Computed values

With r2SCAN, we obtain for Y4MgAuZn2 (R-3m) an unscreened Drude plasma frequency ħω_p of 3.38 eV, a lowest bulk plasmon energy of 12.19 eV, a solar-weighted absorptance of an optically thick sample of 46 %, a visible light transmittance of a 10 nm film of 27 %, a spectral width of the hyperbolic regime of 0.00 eV and an average interband contribution to Im(ε) in the 800–2500 nm range of 26.

Calculations on Ti2NiRh2CuAl2 (#115) with r2SCAN yield an average volume per atom of 14 Å3/atom.